Calculations on a gold atom occupying a palladium lattice site (Au_Pd) (next to 2 Mg and 10 Pd) in rhombohedral MgPd₅ (R32, rhombohedral) (1 in 20) with GGA-PBEsol yield a substitutional energy of -0.22 eV.
Calculations on a hafnium atom occupying an aluminum lattice site (Hf_Al) (site 2 of 3) in orthorhombic Al₆Fe (Cmcm, orthorhombic) (1 in 24) with r²SCAN yield a substitutional energy of -0.24 eV.
With LDA, we obtain for a bismuth atom occupying a tellurium lattice site (Bi_Te) (site 2 of 3) in monoclinic HgSe₃Te₃Zn₅ (Cm, monoclinic) (1 in 9) (remark: doubtful: it includes the strain energy of another functional's geometry) a substitutional energy of 1.85 eV.
With r²SCAN, we obtain for an indium atom occupying a thallium lattice site (In_Tl) in orthorhombic Pd₃Se₄Tl₂ (Fmmm, orthorhombic) (1 in 8) a substitutional energy of 0.43 eV.
With HSE, we obtain for Ag substituting for Pd (site 1 of 2) in D022 VPd3 (I4/mmm) (1 in 24) (remark: doubtful: it includes the strain energy of another functional's geometry) a substitutional energy of 0.61 eV.
With vdW-DF-cx, we obtain for a potassium atom occupying a barium lattice site (K_Ba) in monoclinic BaO₆W₂ (C2/m, monoclinic) (1 in 4) (remark: doubtful: it includes the strain energy of another functional's geometry) a substitutional energy of 3.13 eV.
Calculations on an antimony atom occupying a hafnium lattice site (Sb_Hf) in rhombohedral HfMgO₆V₂ (R3, rhombohedral) (1 in 4) with GGA-PBEsol (remark: doubtful: the cell isn't fully relaxed) yield a substitutional energy of 7.00 eV.
Calculations on a barium atom occupying a strontium lattice site (Ba_Sr) in tetragonal PdSn₃Sr (I4mm, tetragonal) (1 in 5) with PET-OMat-S (machine-learned potential) yield a substitutional energy of -0.32 eV.
Calculations on a magnesium atom occupying a calcium lattice site (Mg_Ca) (6-fold site) in rhombohedral Ca₄O₆Pd (R3̄c, rhombohedral) (1 in 16) with AM05 (remark: doubtful: it includes the strain energy of another functional's geometry) yield a substitutional energy of 0.60 eV.
Calculations on a lead atom occupying a zinc lattice site (Pb_Zn) in tetragonal Cu₂S₄SnZn (I4̄2m, tetragonal) (1 in 4) with r²SCAN yield a substitutional energy of 1.86 eV.
Calculations on a tantalum atom occupying a magnesium lattice site (Ta_Mg) in orthorhombic B₄Mg (Pnma, orthorhombic) (1 in 8) with HSE yield a substitutional energy of 2.63 eV.
With SOGGA11, we obtain for a cobalt atom occupying a nickel lattice site (Co_Ni) in orthorhombic NiPTi (Pnma, orthorhombic) (1 in 8) (remark: doubtful: it includes the strain energy of another functional's geometry) a substitutional energy of -0.23 eV.